PBEsol predicts that Si: silicon with 1 C, 1 F and 1 H added, and 2 Si removed, structure ed0f1a has a ΔE vs. initial structure of -0.84 eV.